Computed values

PBEsol on HSE06 geometries gives the (F_{i}–Au_{Si}) defect complex in diamond cubic silicon (charge +1, spin 1/2, about Cs symmetry, nucleus: Si with 4 Si at 2.34 to 2.36 Å, 5.79 Å from the atom with the most spin) (remark: the isotropic part lacks core polarization) a ²⁹Si isotropic hf coupling (A_xx + A_yy + A_zz)/3 of -11.8 MHz and a ²⁹Si anisotropic hyperfine parameter b (with A∥ = a + 2b) of -1.76 MHz.

DD-PBE0 on HSE06 geometries gives the (V_{C}–V_{C}) defect complex in 4H-silicon carbide (4H polytype, charge +1, spin 1/2, on the hexagonal site of C and the quasi-cubic site of C, about Cs symmetry, nucleus: Si with 4 C at 1.88 to 1.92 Å, 3.09 Å from the atom with the most spin, mean of 2 alike) (remark: the isotropic part lacks core polarization) a ²⁹Si isotropic hf coupling (A_xx + A_yy + A_zz)/3 of -7.93 MHz and a ²⁹Si anisotropic hyperfine parameter b (with A∥ = a + 2b) of -0.99 MHz.